Computed values

Calculations on Al(CH3)F2(ads) → AlF2(ads) + CH3(ads) on γ-TiAl(110) with Al termination with harmonic transition-state theory on r2SCAN+rVV10//rev-vdW-DF2 (remark: the same calculation in rev-vdW-DF2 missed its lab check on barriers; only an estimate, as no saddle converged; the slab's lower magnetic state isn't used) yield a log10 of the forward rate constant in s⁻¹ at 200 °C of 3.7, a log10 of the forward rate constant in s⁻¹ at 300 °C of 5.3, a log10 of the forward rate constant in s⁻¹ at 400 °C of 6.4, a log₁₀(k_−1/s⁻¹), reverse step, per site with θ = 1 for each reacting adsorbate, T = 300 °C of 10.4 and a log10 γ at 300 °C, γ = reaction probability per gas-surface collision of 0.0. Calculations on Ta in place of one Ti atom 2.2 Å below the Ti(0001) surface with rev-vdW-DF2 (remark: this method missed its lab check on pure metals; magnetic, but relaxed without spin; reference state: magnetic, but relaxed without spin) yield an energy change on moving the impurity to this site from an equivalent site 4.5 Å below the surface of 0.00 eV. Calculations on an In atom (in C2H6InO3; bonded to 2 O and C, and to 2 O of the surface) of the adsorbed product of the step O-InMe2* + O3 → O-InMe(OOOMe)* (earlier: InMe3 binds at O-H and loses Me as CH4) on OH-terminated α-cristobalite SiO2(101) bearing 4.9 single Si–OH groups per square nanometer (adsorbed at an areal density of 0.61/nm²) with r2SCAN ΔSCF on r2SCAN+rVV10 geometries (remark: its lab check passed, but had no case like this; its calibration, in a metal, may not carry over; the product may have lower forms) yield an In 3d5/2 binding energy (referenced to the vacuum level of the adsorbate-free surface, calibrated to one measured line) of 450.99 eV. With r2SCAN+rVV10//rev-vdW-DF2, we obtain for the reaction Ir(Me-amd)(CO)2* → Ir(CO)2* + Me-amd* on Ir(111) (Me-amd: N,N'-dimethylacetamidinate) (remark: this method puts whole depositions too far uphill) an energy of reaction with all species adsorbed separately of -0.17 eV. With r²SCAN, we obtain for calcium- and hafnium-codoped wurtzite AlN, with 8.33% and 8.33% of cation sites occupied, respectively ((0001) film, +2% biaxial strain, one Al40Ca4Hf4N48 SQS, single-domain) (remark: not checked against measurements) a piezoelectric stress constant e33 of 2.17 C/m², a piezoelectric stress constant e31 of -0.52 C/m², a piezoelectric stress constant e15 of -0.19 C/m² and an e31,f of -1.50 C/m². With HSE, we obtain for ZrBe2 (space group No. 191) (remark: not checked against measurements; the lattice has imaginary phonons at 295 K in one or more functionals) a total Fermi surface area, summed over both spins of 31.3 Å⁻², an average Fermi velocity of 5.79 ×10⁵ m/s and an electronic density of states at the Fermi energy, N(E_F) of 0.465 states/(eV atom). Calculations on one rhenium atom on an unsupported 1H-MoS2 monolayer with two neighbouring sulfur vacancies on the upper side with r2SCAN+rVV10 (remark: this method missed its lab check; a second code binds it more weakly) yield an energy of the transition state for crossing the sheet, with the free atom as zero of -1.76 eV. With rev-vdW-DF2 on r2SCAN+rVV10 geometries, we obtain for one HF molecule in hydrogenated amorphous silicon nitride (SiN:H) with 20% H (modelled as Si44N62H26) (at one cell's bottleneck, in a ring of 7 Si and 7 N atoms, centred 0.88 Å from the nearest atom of the undisturbed glass, closest contact H to H 1.09 Å) (remark: not checked against measurements; the glass is a bond-switching model; for the intact gas, which may also react with the glass) a permeation barrier (highest point on the lowest-barrier path through the glass, relative to the free gas) of 2.37 eV and a diffusion energy barrier ΔE_diff (top of the easiest pathway through the glass, with the lowest-energy site as zero) of 3.26 eV. Calculations on ruthenium incorporated on the aluminum sublattice at the 35.4° asymmetric Σ27 boundary joining the (1 -4 1) and (-11 -4 5) faces of two CsCl-type RuAl grains (minimum-energy configuration among those tested, 1.77 antisite atoms/nm²) with LAK + Landauer transport (remark: the same calculation in r2SCAN missed its lab check on pure metals' clean boundaries; without spin, though a magnetic state lies lower) yield an AR of 2.01 fΩ m², a R̄ (incident from (1 -4 1) grain) of 72.2 %, a R̄ (incident from (-11 -4 5) grain) of 73.2 % and an area-normalised Landauer conductance, G/A of 0.3619 ×10¹⁵ S/m². With r2SCAN+rVV10//rev-vdW-DF2, we obtain for Mo(NH3)Br4* → Mo(HBr)(NH2)Br3* on the Mo/N-terminated β-Mo2N(001) surface (remark: this method puts whole depositions too far uphill; may include the slab's own magnetism) an energy of reaction with all species adsorbed separately of 1.35 eV. With B2GP-PLYP-D3(BJ)//ωB97X-D3(BJ), we obtain for the gas-phase dissociative electron attachment e⁻ + TiCpH3 → TiCpH2⁻ + H (remark: not checked against measurements) a reaction threshold energy from thermochemistry at 0 K of 1.59 eV. With r²SCAN, we obtain for a Ga atom (bonded to 4 O; 2.94 Å from the defect) at interstitial H (charge +1; as a hydroxyl; nearest metals Ga at 2.3 Å, In at 2.6 Å, Ga at 2.6 Å, Zn at 2.7 Å and Ga at 2.9 Å) in InGaZnO4 in the amorphous state (remark: such values missed their lab check; a learned potential made the glass) a ⁷¹Ga quadrupolar coupling constant C_Q of -16.3 MHz and a quadrupolar asymmetry parameter η_Q of 0.28.